* In [I4/mmm]: LDA density of states within about 0.2 eV of the Fermi level 0.463 states/eV per atom, mean Fermi velocity 14.09 10⁵ m/s
* diamond cubic Si [Fd-3m, no. 227], (0 0 1) slab, slab thickness 4.1 Å, H-passivated: GGA-PBE electron affinity 3.36 eV
* CoPtNi2Si4 [Pm]: GGA-PBEsol energy of formation -0.65 eV/atom
* zincblende GaP, (1 1 0) slab, 5.8 Å thick: GGA-PBEsol calculated band gap 0.44 eV; vs experimental value: bulk GaP (zincblende, F-43m): band gap = 2.27 eV (300 K)
* monoclinic HfSi$_{2}$N$_{4}$ [Cc, no. 9], O at the N position (site 1 of 4), doped with 4.17% oxygen: GGA-PBE lattice constant a 6.281 Å, lattice constant b 9.713 Å, lattice constant c 5.699 Å, mean distance from the doped site to its 2 nearest neighbours 1.750 Å, change in volume per atom 0.314 %
* tetragonal ordered Hf$_{0.5}$Zr$_{0.5}$O$_{2}$ [P-4m2, no. 115], neutral Hf vacancy, 24-atom supercell: PW91 calculated widest gap near the Fermi level 2.896 eV, calculated gap between filled and empty levels 0.201 eV
* Ga4PAs3 [Amm2]: GGA-PBEsol volume 22.0 Å³/atom
* Pt4Pd [C2/m], (100) surface, 8.0 Å film: r²SCAN work function 5.54 eV